Calculated properties

CaCu5-type Cu5Gd was studied in r2SCAN, where its states at the Fermi level equals 0.57 per eV per atom.